Calculated properties

r2SCAN+rVV10 shifted to the HSE06 gap predicts that orthorhombic Ba2 Bi1 In1 Se5 in Cmc21 has a n (E ∥ a, λ = 589 nm) of 3.20, a nb(589 nm) of 2.99 and an index of refraction along c at a wavelength of 589 nm of 3.09.

r2SCAN+U shifted to the HSE06 gap predicts that triclinic Cd2 Fe1 Ge1 O4 in P1 has a refractive index at 589 nm in a direction 41° from the b axis of 2.88, a refractive index at 589 nm at 29° to the c axis of 3.01 and a refractive index at 589 nm in a direction 16° from the a axis of 3.76.

r2SCAN+rVV10 shifted to the HSE06 gap predicts that triclinic Cl6 Zn1 in P-1 has a refractive index at 589 nm in a direction 20° from the b axis of 1.71, a refractive index at 589 nm in a direction 23° from the a axis of 1.74 and a refractive index at 589 nm at 26° to the c axis of 2.52.

r2SCAN+rVV10 shifted to the HSE06 gap predicts that tetragonal Br4 F2 Nb1 Tl2 in I4/mmm has a real part of the refractive index at 589 nm with the electric field perpendicular to c of 2.21 and an index of refraction along c at a wavelength of 589 nm of 2.10.

r2SCAN+rVV10 shifted to the HSE06 gap gives trigonal Ge1 Li1 Sb1 Te3 in P3m1 a real part of the refractive index at 589 nm with the electric field perpendicular to c of 6.09 and an index of refraction along c at a wavelength of 589 nm of 8.12.

r2SCAN shifted to the HSE06 gap gives rhombohedral Bi2 In1 O6 Sc1 in R3 a real part of the refractive index at 589 nm with the electric field perpendicular to c of 2.36 and an index of refraction along c at a wavelength of 589 nm of 2.30.

r2SCAN+rVV10 shifted to the HSE06 gap predicts that monoclinic C8H8F6N2O4S2 in Cc has a refractive index at 589 nm in a direction 6° from the a axis of 1.58, a nb(589 nm) of 1.61 and an index of refraction at 589 nm almost perpendicular to the ab-plane of 1.65.

r2SCAN+U+rVV10 shifted to the HSE06 gap gives triclinic F11 O1 V3 in P1 a refractive index at 589 nm in a direction 46° from the b axis of 1.69, a refractive index at 589 nm at 35° to the c axis of 1.80 and a refractive index at 589 nm in a direction 47° from the b axis of 1.95.

r2SCAN shifted to the HSE06 gap predicts that triclinic B9 Rb4 S9 in P-1 has a refractive index at 589 nm in a direction 5° from the a axis of 1.98, a refractive index at 589 nm in a direction 38° from the b axis of 1.99 and a refractive index at 589 nm at 40° to the c axis of 2.01.

r2SCAN shifted to the HSE06 gap + SOC gives SrCaPb in Pnma a n (E ∥ a, λ = 589 nm) of 3.66, a nb(589 nm) of 3.46 and an index of refraction along c at a wavelength of 589 nm of 3.81.

r2SCAN shifted to the HSE06 gap gives BaGa2GeO6 in C2/c a n(589 nm) for E ⊥ bc of 1.73, a nb(589 nm) of 1.73 and an index of refraction along c at a wavelength of 589 nm of 1.82.

r2SCAN shifted to the HSE06 gap predicts that monoclinic Ag1 H3 Na1 Rb1 in P21/m has a refractive index at 589 nm in a direction 24° from the a axis of 1.82, a refractive index at 589 nm at 41° to the c axis of 1.90 and a nb(589 nm) of 2.04.

r2SCAN+rVV10 shifted to the HSE06 gap predicts that rhombohedral Ag2 Br6 Rh1 Tl1 in R-3 has a real part of the refractive index at 589 nm with the electric field perpendicular to c of 2.42 and an index of refraction along c at a wavelength of 589 nm of 2.45.

r2SCAN shifted to the HSE06 gap + SOC predicts that triclinic Bi2 O5 S1 in P1 has a refractive index at 589 nm at 48° to the c axis of 2.28, a refractive index at 589 nm in a direction 32° from the b axis of 2.40 and a refractive index at 589 nm at 42° to the c axis of 2.51.

r2SCAN shifted to the HSE06 gap gives trigonal BaSb2O6 (barium antimonate) in P-31m a real part of the refractive index at 589 nm with the electric field perpendicular to c of 1.82 and an index of refraction along c at a wavelength of 589 nm of 1.79.

r2SCAN shifted to the HSE06 gap gives tetragonal O7 Ra3 Ti2 in I4/mmm a real part of the refractive index at 589 nm with the electric field perpendicular to c of 2.26 and an index of refraction along c at a wavelength of 589 nm of 2.31.

r2SCAN+rVV10 shifted to the HSE06 gap predicts that orthorhombic H8 O8 P2 in Pccn has a n (E ∥ a, λ = 589 nm) of 1.56, a nb(589 nm) of 1.57 and an index of refraction along c at a wavelength of 589 nm of 1.56.

r2SCAN+U shifted to the HSE06 gap predicts that trigonal Co2 Cs3 F8 Tl1 in P-3m1 has a real part of the refractive index at 589 nm with the electric field perpendicular to c of 1.57 and an index of refraction along c at a wavelength of 589 nm of 1.58.

r2SCAN+U shifted to the HSE06 gap predicts that triclinic F2 Fe1 Li1 O8 P2 V1 in P1 has a refractive index at 589 nm at 54° to the c axis of 1.74, a refractive index at 589 nm in a direction 26° from the b axis of 1.84 and a refractive index at 589 nm in a direction 38° from the a axis of 2.08.

r2SCAN+rVV10 shifted to the HSE06 gap predicts that monoclinic Ce1 Hg1 K2 S4 in P2/m has a refractive index at 589 nm at 18° to the c axis of 2.45, a refractive index at 589 nm in a direction 38° from the a axis of 2.53 and a nb(589 nm) of 2.77.

r2SCAN shifted to the HSE06 gap + SOC predicts that tetragonal Au1 Br1 Cs4 F2 in I4/mmm has a real part of the refractive index at 589 nm with the electric field perpendicular to c of 1.83 and an index of refraction along c at a wavelength of 589 nm of 1.85.

r2SCAN shifted to the HSE06 gap gives Sr2Mn2O4Se in Pnma a n (E ∥ a, λ = 589 nm) of 2.21, a nb(589 nm) of 2.07 and an index of refraction along c at a wavelength of 589 nm of 2.25.

r2SCAN+rVV10 shifted to the HSE06 gap gives rhombohedral Cu3 Fr1 K2 P2 in R-3m a real part of the refractive index at 589 nm with the electric field perpendicular to c of 3.38 and an index of refraction along c at a wavelength of 589 nm of 2.84.

r2SCAN+rVV10 shifted to the HSE06 gap gives triclinic Br6 H1 K2 Sc1 in P-1 a refractive index at 589 nm in a direction 37° from the a axis of 1.77, a refractive index at 589 nm at 27° to the c axis of 1.81 and a refractive index at 589 nm in a direction 55° from the b axis of 1.95.

r2SCAN+U shifted to the HSE06 gap gives BaTaV2O8 in P1 a refractive index at 589 nm at 45° to the c axis of 2.21, a refractive index at 589 nm in a direction 48° from the a axis of 2.31 and a refractive index at 589 nm in a direction 43° from the a axis of 2.46.

r2SCAN+rVV10 shifted to the HSE06 gap gives Na3GaBr4 in Cmmm a n (E ∥ a, λ = 589 nm) of 1.95, a nb(589 nm) of 1.94 and an index of refraction along c at a wavelength of 589 nm of 1.93.

r2SCAN shifted to the HSE06 gap gives trigonal Ba1 Hf1 O8 P2 in P-3 a real part of the refractive index at 589 nm with the electric field perpendicular to c of 1.69 and an index of refraction along c at a wavelength of 589 nm of 1.71.

r2SCAN shifted to the HSE06 gap gives rhombohedral Ca4 O6 Pd1 in R-3c a real part of the refractive index at 589 nm with the electric field perpendicular to c of 2.19 and an index of refraction along c at a wavelength of 589 nm of 2.23.

r2SCAN shifted to the HSE06 gap predicts that orthorhombic Ga4 S7 Sn1 in Pmn21 has a n (E ∥ a, λ = 589 nm) of 2.49, a nb(589 nm) of 2.46 and an index of refraction along c at a wavelength of 589 nm of 2.51.

r2SCAN+rVV10 shifted to the HSE06 gap predicts that K2ZnCl4 in Pnma has a n (E ∥ a, λ = 589 nm) of 1.66, a nb(589 nm) of 1.64 and an index of refraction along c at a wavelength of 589 nm of 1.64.

r2SCAN shifted to the HSE06 gap gives trigonal Cs2IrF6 (cesium hexafluoroiridate(IV)) in P-3m1 a real part of the refractive index at 589 nm with the electric field perpendicular to c of 1.66 and an index of refraction along c at a wavelength of 589 nm of 1.60.

r2SCAN+U shifted to the HSE06 gap predicts that tetragonal Cr8 Fe3 Mg1 O16 in P-4m2 has a real part of the refractive index at 589 nm with the electric field perpendicular to c of 2.26 and an index of refraction along c at a wavelength of 589 nm of 2.18.